Calculated properties

With r²SCAN, we obtain for Ir2RuY4(0001) surface in No. 166 (15.5 Å film) an average nearest-neighbor distance of 2.877 Å, an extent of the slab's atomic coordinates along the surface normal of 13.56 Å and a closest atom–atom distance of 2.818 Å.